{"formula": "CuGaSe2", "sg": "P63/mmc", "case": "+3% biaxial strain in the (0001) plane, other dimensions held", "xc": "PBE+D3(BJ)", "remark": "doubtful", "electronic density of states near the Fermi level (within about 0.2 eV) [states/eV per atom]": 0.032}
{"formula": "monoclinic TiHf2NbC4", "sg": "C2/m", "case": "+0.8% biaxial strain in the (100) plane", "xc": "DFT (r2SCAN)", "lattice constant a [Å]": 10.58, "b-axis length [Å]": 3.226, "unit-cell edge length c [Å]": 5.582, "theoretical density [g/cm³]": 9.666, "mean nearest-neighbour distance [Å]": 2.250, "d_min(Hf–first shell) [Å]": 2.282}
{"formula": "cubic Rb4SeS4", "sg": "P-43m", "case": "+4.5% shear strain between [110] and [001]", "xc": "MACE-MPA-0 (machine-learned potential)", "E_strain [meV/atom]": 1.174, "σ_shear [GPa]": 0.208}
{"formula": "monoclinic Sn3CdO4", "sg": "C2/m", "xc": "rev-vdW-DF2", "volume [A^3/atom]": 17}
{"formula": "D022 VNi3", "xc": "DFT (r2SCAN)", "computed bandgap [eV]": 0.0}
{"formula": "monoclinic ScInSi2O7", "sg": "C2", "case": "+1.5% shear strain between [010] and [001]", "xc": "SevenNet-l3i5 (machine-learned potential)", "E_strain [meV/atom]": 0.709, "σ_shear [GPa]": 1.248}
{"formula": "InSc2N3", "sg": "Immm", "xc": "DFT (PBEsol)", "theoretical density [g/cm³]": 5.853, "mean nearest-neighbour distance [Å]": 2.225, "lattice constant a [Å]": 3.220, "b-axis length [Å]": 4.540, "unit-cell edge length c [Å]": 9.579, "mean distance between the indium site and the 6 closest atoms [Å]": 2.310}
{"formula": "zinc-blende Si0.5Sn0.5", "xc": "DFT (PBE)", "volume [A^3/atom]": 28}
{"formula": "hexagonal TaVN2", "sg": "P-6", "xc": "LAK", "remark": "doubtful: it includes the strain energy of another functional's geometry", "heat of formation [eV/atom]": -1.1}
{"formula": "orthorhombic GeHfO4", "sg": "Cmmm", "xc": "mBJ", "hole effective mass (harmonic mean over directions) [m₀]": 1.931}
{"formula": "TiO2", "sg": "P6222", "case": "+2% biaxial strain in the (10-10) plane", "experiment": "unstrained TiO2 (phase not stated): band gap 3.0 eV (298 K)", "xc": "B3LYP", "computed bandgap [eV]": 5.0}
{"formula": "monoclinic Ga6Al2NP7", "sg": "Pm", "xc": "DFT (PBE)", "heat of formation [eV/atom]": -0.4}
{"formula": "rhombohedral SrPbSe2", "sg": "R-3m", "case": "on the lattice of CaPbSe2", "xc": "WC", "computed minimum direct band gap [eV]": 1.319}
{"formula": "monoclinic CaLi2ZrS4", "sg": "Pc", "xc": "DFT (PBEsol)", "volume [A^3/atom]": 19}
{"formula": "LaLuO3", "sg": "P3m1", "case": "-1.6% uniaxial strain along [0001]", "xc": "AM05", "E_strain [meV/atom]": 1.283, "uniaxial stress (+ tensile, − compressive) [GPa]": -1.758}
{"formula": "ZnCd3S4", "sg": "Cm", "case": "P1 order with 46% unlike pairs", "xc": "AM05", "volume [A^3/atom]": 24}
{"formula": "rhombohedral Y2CdP2Br2", "sg": "R3m", "case": "-0.75% biaxial strain in the (0001) plane", "xc": "PET-MAD-S 1.6 (machine-learned potential)", "E_strain [meV/atom]": 0.970, "mean in-plane normal stress in the tension-positive convention [GPa]": -0.712}
{"formula": "γ-GaSe", "sg": "R3m", "case": "+1.2% biaxial strain in the (0001) plane", "experiment": "unstrained GaSe (phase not stated): electron mass 0.5 m_e (in the basal plane, indirect-gap conduction band minimum)", "xc": "r2SCAN+D3(BJ)", "electron effective mass [m₀]": 0.13}
{"formula": "skutterudite cobalt triarsenide", "case": "+3% shear strain between [001] and [110]", "experiment": "unstrained CoAs3 (Im-3): band gap 0.18 eV (polycrystal, approximate, thermal activation, hot-pressed, Hall coefficient vs temperature)", "xc": "AM05", "computed bandgap [eV]": 0.0}
{"formula": "MgZn3O4", "sg": "P3m1", "xc": "DFT (PBEsol)", "remark": "doubtful: the differences between the cells may be largely numerical noise or rounding", "hole effective mass (harmonic mean over directions) [m₀]": 0.618}
{"formula": "monoclinic TiIr2PtSi4", "sg": "Pm", "case": "-3% uniaxial strain along [010]", "xc": "DFT (r2SCAN)", "first-shell Ti bond distance (max.) [Å]": 2.635, "mean strain normal to the load axis [%]": 1.679}
{"formula": "rhombohedral Mn3InO6", "sg": "R3", "xc": "DFT-LDA", "remark": "not the ground state", "electronic density of states near the Fermi level (within about 0.2 eV) [states/eV per atom]": 0.313, "spin polarization near the Fermi level [%]": 99.69, "maximum site-projected spin moment [μ_B]": 4.073}
{"formula": "rhombohedral NiCu4", "sg": "R-3m", "xc": "DFT (PBEsol)", "volume [A^3/atom]": 11}
{"formula": "trigonal NbWSe3Te", "sg": "P3m1", "case": "-1.5% biaxial strain in the (0001) plane", "xc": "PBE+D3(BJ)", "electronic density of states near the Fermi level (within about 0.2 eV) [states/eV per atom]": 0.798, "E_strain [meV/atom]": 6.230, "mean in-plane normal stress in the tension-positive convention [GPa]": -2.522}
{"formula": "Ti4Mo2AlSn", "sg": "R-3m", "xc": "optB86b-vdW", "heat of formation [eV/atom]": -0.3}
{"formula": "hexagonal NaFeN", "sg": "P63mc", "case": "+0.5% biaxial strain in the (10-10) plane", "xc": "PET-OMat-S+D3(BJ) (machine-learned potential)", "remark": "without LO-TO splitting", "maximum zone-center phonon frequency (no LO-TO splitting) [cm^-1]": 632}
{"formula": "rhombohedral ordered Mg0.5Zn0.5O", "sg": "R3m", "case": "-0.75% biaxial strain in the (10-10) plane", "xc": "DFT (PBEsol)", "remark": "doubtful", "hole effective mass (harmonic mean over directions) [m₀]": 0.721}
{"formula": "orthorhombic Ti2NbHfSi4", "sg": "Pmm2", "case": "on the lattice of Ti2NbVSi4", "xc": "revPBE", "computed bandgap [eV]": 0.0}
{"formula": "Ta4RuAl11", "sg": "C222", "xc": "MACE-MPA-0 (machine-learned potential)", "remark": "without LO-TO splitting", "maximum zone-center phonon frequency (no LO-TO splitting) [cm^-1]": 369}
{"formula": "tetragonal Ba2BiTaO6", "sg": "P4/mmm", "case": "at 5 GPa", "xc": "DFT (PBEsol)", "remark": "doubtful", "electronic density of states near the Fermi level (within about 0.2 eV) [states/eV per atom]": 0.106}
{"formula": "orthorhombic Ag2NiSn", "sg": "Pmn21", "case": "-2.4% biaxial strain in the (010) plane", "xc": "PET-OMat-S (machine-learned potential)", "E_strain [meV/atom]": 3.370, "mean in-plane normal stress in the tension-positive convention [GPa]": -0.895}
{"formula": "tetragonal SnZnO2", "sg": "P4mm", "case": "at 2 GPa", "xc": "PBE+D3(BJ)", "electron effective mass [m₀]": 0.46}